Calculated properties

| crystal | system | functional | remark | result |
|---|---|---|---|---|
| amorphous HfO2 with 6.7 OH per 100 Å² of surface | tricarbonyl(trimethylenemethane)ruthenium adsorbed on a full inhibitor layer of bis(dimethylamino)dimethylsilane (bound by SiMe2(NMe2)2 + H* → SiC4H12N* + C2H7N; 1.7 per nm²), less one molecule per cell,, 1.19 nm² surface unit cell, gas-phase pressure of 10 Pa | transition-state theory on optB88-vdW//r²SCAN+rVV10 | not checked against measurements; one patch of a glass that a learned potential made; with estimated vibrations | log10 of the equilibrium fractional coverage by the intact molecule, ignoring reactions (250 °C) -3.0 |
| a-Si3N4 with 4.3 NH2/nm² and 4.3 NH/nm² | Mo(CO)6 adsorbed on a full inhibitor layer of benzotriazole (bound by benzotriazole + NH2* → C6H4N3* + NH3; 3.4 per nm²), 1.16 nm² surface unit cell, gas-phase pressure of 10 Pa | transition-state theory on optB88-vdW//r²SCAN+rVV10 | not checked against measurements; one patch of a glass that a learned potential made; the slab has a lower form; with estimated vibrations | log10 of the equilibrium fractional coverage by the intact molecule, ignoring reactions (250 °C) -5.6 |
| bare W(110) | (cyclopentadienyl)tris(dimethylamido)hafnium adsorbed on a full inhibitor layer of benzotriazole (bound by benzotriazole → C6H5N3*; 2.0 per nm²), 1.48 nm² cell, gas at 10 Pa | transition-state theory on rev-vdW-DF2//r²SCAN+rVV10 | not checked against measurements; the adsorbed precursor has a lower state, perhaps behind a barrier; with estimated vibrations | log10 of the equilibrium fractional coverage by the intact molecule, ignoring reactions (250 °C) -6.1 |
| bare Ru(0001) surface | tetrakis(dimethylamido)hafnium adsorbed on a full inhibitor layer of methoxytrimethylsilane (bound by SiMe3(OMe) → SiC4H11O* + ½ H2; 2.5 per nm²), 1.57 nm² surface unit cell, gas-phase pressure of 10 Pa | transition-state theory on r²SCAN+rVV10 | not checked against measurements; with estimated vibrations | log10 of the equilibrium fractional coverage by the intact molecule, ignoring reactions (250 °C) -9.0 |
| amorphous SiO2 with 4.1 OH per 100 Å² of surface | MoO2Cl2 adsorbed on a full inhibitor layer of pyridine (bound by pyridine → pyridine*; 2.1 per nm²), 1.45 nm² surface unit cell, gas-phase pressure of 10 Pa | transition-state theory on rev-vdW-DF2//r²SCAN+rVV10 | not checked against measurements; one patch of a glass that a learned potential made; the slab has a lower form; with estimated vibrations | log10 of the equilibrium fractional coverage by the intact molecule, ignoring reactions (400 °C) -7.0 |
| bare Cu(111) surface | MoO2Cl2 adsorbed on a full inhibitor layer of acetic acid (bound by AcOH → C2H3O2* + ½ H2; 6.7 per nm²), less one molecule per cell,, 1.48 nm² surface unit cell, gas-phase pressure of 10 Pa | transition-state theory on r²SCAN+rVV10 | not checked against measurements; it binds more strongly between the inhibitors; rates may be too high at low temperature; with estimated vibrations | log10 of the equilibrium fractional coverage by the intact molecule, ignoring reactions (400 °C) -8.5 |